compound & space group & system & method & remark & ΔE vs. Ibam order [meV/atom] \\
\hline
LiGaSe2 & P4/nmm & Pccm order with 0% unlike pairs & PET-OMat-S (machine-learned potential) & doubtful: it includes the strain energy of another functional's geometry & 320.0 \\